First-principles data

Task: estimate the RPBE result for AlInN2 (Cm, no. 8) (+1.5% uniaxial strain along [100]).
Answer: energy relative to the unstrained structure 1.811 meV per atom and uniaxial normal stress (compression negative) 2.986 GPa

Q: What does HSE06+D3(BJ)-ATM give for Al2O3 (Pbcn)?
A: The calculated band gap is 7.41 eV.
Experiment gives Al2O3 (phase not stated) a band gap of 8.8 eV (approximate).

Task: estimate the DFT (PBEsol) result for a freestanding sheet of PbCr2GeI2 (remark: doubtful).
Answer: DOS near E_F (about ±0.2 eV) 0.416 states/eV per atom and spin polarization around the Fermi energy 67.33 %

Task: estimate the HSE06@PBE result for ZnSrSeTe (R3m, no. 160).
Answer: calculated band gap 1.75 eV

Q: What does HSE06@PBE give for AlGaY2N4 (P3m1, no. 156) (at 3 GPa)?
A: The calculated band gap is 2.28 eV.

Task: estimate the DFT (PBE) result for Ga3MnSc4 (I4/mcm, no. 140).
Answer: magnetization M 0.00 μB per atom

Q: What does DFT (PBEsol) give for orthorhombic TiNiSi (Pnma) (+2% biaxial strain in the (001) plane, other dimensions held)?
A: The DOS near E_F (about ±0.4 eV) is 0.573 states/eV per atom, the energy relative to the unstrained structure is 13.01 meV per atom and the ⟨σ_∥⟩ (tension positive) is 7.756 GPa.

Q: What does DFT-LDA give for Li8NbO6 (R-3) (remark: doubtful)?
A: The DOS near E_F (about ±0.4 eV) is 0.310 states/eV per atom.